RbPbIrH6 in F-43m; HSE (remark: without LO-TO splitting); top zone-centre optical mode 2028 cm^-1
TiGe in P63/mmc; HISS (remark: without LO-TO splitting); top zone-centre optical mode 326 cm^-1